ScIrF6 (space group R-3) | r²SCAN shifted to the HSE06 gap with spin–orbit coupling | index of refraction at 589 nm for light polarized perpendicular to the c-axis: 1.64 | refractive index n in the crystallographic c direction at λ = 589 nm: 1.66
La3Co4Zn2 (space group C2/m) | r2SCAN | modulus of rigidity: 17.1 GPa | Young's modulus (Y): 47.4 GPa | Poisson's ratio: 0.39 | mass density: 7.26 g cm⁻³ | bulk modulus: 68.1 GPa | universal anisotropy: 2.5
niobium manganese boride NbMnB4 (space group Pbam, orthorhombic) | r2SCAN | average Nb Bader charge: 1.60 e | average Mn Bader charge: 0.68 e | average B Bader charge: -0.57 e
intermetallic ReIr3 (space group P63/mmc, hexagonal) | r2SCAN | interband ε_2 at 3 eV: 36 | interband ε_2 at 5 eV: 12
LiYMo2O8 (space group P-1) | r2SCAN | hole effective mass m_h* at 6° from [100]: 3.2 m0 | m_h* (5° from c): 8.1 m0 | hole mass 6° off the (010) normal: 18 m0
BaCoP2O8 (space group R-3, rhombohedral) | r²SCAN+U | total magnetic moment per atom: 0.00 μ_B/atom
Y2FeRhGa4 (space group Amm2) | r2SCAN | 4s orbital population per Ga atom (occupied states): 1.1 | occupied Ga 4s band centre relative to E_F: -6.70 eV | 4p orbital population per Ga atom (occupied states): 2.3 | occupied Ga 4p band centre relative to E_F: -2.81 eV
hexagonal Dy(OH)3 (space group P63/m) | r2SCAN | 5d orbital population per Dy atom (occupied states): 1.2 | dysprosium 5d band centre (filled states only, valence band top at zero): -2.93 eV | 2p orbital population per O atom (occupied states): 5.0 | oxygen 2p band centre (filled states only, valence band top at zero): -2.57 eV | 1s orbital population per H atom (occupied states): 0.3 | hydrogen 1s band centre (filled states only, valence band top at zero): -5.38 eV
Dy3InN (space group Pm-3m) | r2SCAN | 5d orbital population per Dy atom (occupied states): 1.9 | occupied Dy 5d band centre relative to E_F: -2.40 eV | 5s orbital population per In atom (occupied states): 1.1 | occupied In 5s band centre relative to E_F: -6.05 eV | 5p orbital population per In atom (occupied states): 2.5 | occupied In 5p band centre relative to E_F: -1.89 eV
rubidium copper scandium sulfide RbCu3Sc2S5 (space group Cmcm, orthorhombic) | r2SCAN | electron effective mass: 1.40 m0
barium bismuth cobalt oxide BaBiCoO4 (space group P-1, triclinic) | r²SCAN+U | electron effective mass: 38.00 m0
BaSr9Ca2 (space group P4/mmm) | r2SCAN | ΔH_f: 0.01 eV per atom
intermetallic SrYGa4 (space group I-4m2, tetragonal) | r2SCAN | 450 nm reflectance: 43 % | 550 nm reflectance: 42 % | 633 nm reflectance: 45 % | 650 nm reflectance: 46 %
magnesium nickel phosphide Mg2Ni3P (space group P63/mmc, hexagonal) | r2SCAN | average atomic basin volume of magnesium from Bader analysis: 5.4 Å3 | average atomic basin volume of nickel from Bader analysis: 15.8 Å3 | average atomic basin volume of phosphorus from Bader analysis: 17.5 Å3
intermetallic CoAu5Zn6 (space group C2/m, monoclinic) | r2SCAN | theoretical band gap: 0.00 eV
intermetallic Ba2PdGa (space group R3m, rhombohedral) | r²SCAN+rVV10 | 4p orbital population per Ga atom (occupied states): 2.7 | occupied Ga 4p band centre relative to E_F: -1.78 eV